Computed values

Task: estimate the r²SCAN result for InS (Pnnm).
Answer: average electron effective mass 0.36 m0
Experimentally, it has an electron mass of 0.4 m_e (orthorhombic).

Task: estimate the HSEsol result for a sheet of Ga<sub>2</sub>TeSe (untwisted bilayer, Se facing a hollow of the other layer) (remark: doubtful).
Answer: conduction band minimum below the vacuum level 3.63 eV

Task: estimate the GGA-PBEsol result for RhSrO (P4<sub>2</sub>/mmc).
Answer: V/N 17.7 Å³/atom

Task: estimate the LDA result for GaAlPt<sub>2</sub>Mg<sub>2</sub> (P-3m1) (superlattice with 2/2 periodicity).
Answer: calculated band gap E<sub>g</sub> 0.00 eV

Q: What does r²SCAN give for PdTiGe (Pnma)?
A: The formation energy from the elements is -0.74 eV atom⁻¹.

Task: estimate the PET-MAD-S 1.6 (machine-learned potential) result for AgCu3Au3In (P-6m2) (1 + 1 superlattice).
Answer: V/N 16.0 Å³/atom

Q: What does GGA-PBEsol give for SnNi<sub>6</sub>Sb (R-3m) (superlattice with 2/2 periodicity)?
A: The V/N is 12.4 Å³/atom.

Q: What does GGA-PBEsol give for Li2RuIrNi2Ga2 (P-4m2) (1 + 1 superlattice)?
A: The electronic DOS in a window of about ±0.4 eV centered on the Fermi energy is 0.683 states/eV per atom.